the reaction cyclo[C(CHCH2)CCHCHCH]* → cyclo[C(CHCH2)CCCHCH]* + H* on Ru(10-15) by r2SCAN+rVV10//rev-vdW-DF2 (remark: the same calculation in rev-vdW-DF2 missed its lab check) -> transition-state energy relative to the adsorbed reactant 0.85 eV
elementary step CNC(CH₃)NC* → CNC(CH₂)NC* + H* on O-covered Rh(111) with 9.9 preadsorbed O atoms per nm², slab area 1.01 × 10⁻¹⁴ cm² per cell by r2SCAN+rVV10//rev-vdW-DF2 (remark: the same calculation in rev-vdW-DF2 missed its lab check on clean surfaces' barriers; the layer rearranges into a higher form than its reference, and a lower one may exist; the search may have missed a lower arrangement of the layer; the slab's lower magnetic state isn't used) -> transition-state energy relative to the adsorbed reactant 2.33 eV, activation energy of the reverse reaction from the separately adsorbed products 1.08 eV, change in apparent activation energy relative to the clean surface, both measured from the gas phase 2.54 eV
CF₃C(O)O* → CF₂C(O)O* + F* on Ir(111) by r2SCAN+rVV10//rev-vdW-DF2 (remark: the same calculation in rev-vdW-DF2 missed its lab check; the barrier may be too low, as DFT didn't follow the whole path) -> transition-state energy relative to the adsorbed reactant 1.49 eV
CH₂CH(CH)O* → CH₂CH(C)O* + H* on Mo(111) by rev-vdW-DF2 (remark: this method missed its lab check) -> transition-state energy relative to the adsorbed reactant 0.24 eV
reaction Al(acac)(CH3)* → Al(acac)* + CH3* on Al/Rh-terminated RhAl(110), acac: acetylacetonate by r2SCAN+rVV10//rev-vdW-DF2 (remark: the same calculation in rev-vdW-DF2 missed its lab check) -> transition-state energy relative to the adsorbed reactant 1.16 eV
elementary step Co(PF₃)* → Co* + PF₃* on the Si-terminated CoSi₂(111) slab by optB88-vdW//rev-vdW-DF2 (remark: the same calculation in rev-vdW-DF2 missed its lab check; the barrier may be too low, as DFT didn't follow the whole path) -> transition-state energy relative to the adsorbed reactant 1.73 eV
the reaction Al(CH3CH(CH2)CH3)2(hfac)* → Al(CH3CH(CH2)CH3)(hfac)* + CH3CH(CH2)CH3* on Al-terminated θ-CuAl2(001), hfac: hexafluoroacetylacetonate by rev-vdW-DF2 (remark: this method missed its lab check; further bonds break past the saddle) -> transition-state energy relative to the adsorbed reactant 0.56 eV, TS energy vs. gas-phase reactant -2.13 eV
CNH₂(ads) → CNH(ads) + H(ads) on hexagonal MoSi₂(101̄1) (Si termination) by RPBE//rev-vdW-DF2 (remark: the barrier may be too low, as DFT didn't follow the whole path) -> transition-state energy relative to the adsorbed reactant 1.24 eV
CH₃NH₂* → CH₂NH₂* + H* on Ni/Si-terminated NiSi(111) by r2SCAN+rVV10//rev-vdW-DF2 (remark: the same calculation in rev-vdW-DF2 missed its lab check; a much lower path may exist) -> transition-state energy relative to the adsorbed reactant 1.92 eV, TS energy vs. gas-phase reactant 0.23 eV